Calculated properties

Crystal  Symmetry  System  Method  Result
VZr2Ge6  C222  -  PBEsol+DMFT  largest screened d-shell local moment in the paramagnetic phase 0.261 Bohr magnetons; maximum short-time (τ = 0) d-shell moment 1.946 Bohr magnetons; mass enhancement m*/m 1.131
VTiB6  Cm  -  PBEsol+DMFT  largest screened d-shell local moment in the paramagnetic phase 0.081 Bohr magnetons; maximum short-time (τ = 0) d-shell moment 1.748 Bohr magnetons; mass enhancement m*/m 1.104
CrRh3  Pm-3m  +1% biaxial strain in the (001) plane  PBEsol+DMFT  largest screened d-shell local moment in the paramagnetic phase 1.687 Bohr magnetons; maximum short-time (τ = 0) d-shell moment 2.654 Bohr magnetons; mass enhancement m*/m 2.470
Cr2Ti2CN3  Cmm2  +1.5% uniaxial strain along [001], other dimensions held  PBEsol+DMFT  largest screened d-shell local moment in the paramagnetic phase 2.545 Bohr magnetons; maximum short-time (τ = 0) d-shell moment 2.899 Bohr magnetons
V3HfO6  R-3  -1.6% biaxial strain in the (0001) plane  PBEsol+DMFT  largest screened d-shell local moment in the paramagnetic phase 0.000 Bohr magnetons; maximum short-time (τ = 0) d-shell moment 1.618 Bohr magnetons
Pt6CoW  Fmmm  on the lattice of WCoNi6  PBEsol+DMFT  largest screened d-shell local moment in the paramagnetic phase 0.332 Bohr magnetons; maximum short-time (τ = 0) d-shell moment 1.408 Bohr magnetons; mass enhancement m*/m 1.193
RhSr2CdO5  Immm  -  PBEsol+DMFT  largest screened d-shell local moment in the paramagnetic phase 0.271 Bohr magnetons; maximum short-time (τ = 0) d-shell moment 1.358 Bohr magnetons; mass enhancement m*/m 1.304
zinc-blende MnTe  -  -1.5% biaxial strain in the (111) plane  PBEsol+DMFT  largest screened d-shell local moment in the paramagnetic phase 4.224 Bohr magnetons; maximum short-time (τ = 0) d-shell moment 4.284 Bohr magnetons